Simulation summary

Task: estimate the PBEsol result for hexagonal YTeF (No. 194).
Answer: hole effective mass mh* harmonically averaged over directions 0.267 m_e